## OH-terminated α-cristobalite SiO2(101) bearing 4.9 single Si–OH groups per square nanometer, O atom (in a molecule with no bond to the surface; bonded to C; one of 2 alike) of intact adsorbed RuCpEt(CO)2, surface coverage 0.61 nm⁻²
PBEsol ΔSCF on r2SCAN+rVV10 geometries results
remark: its lab check passed, but had no case like this
core-level O 1s binding energy (from the vacuum level of the adsorbate-free surface, calibrated to one measured line): 539.06 eV
core-level O 1s binding-energy shift (relative to the substrate's own line): 1.12 eV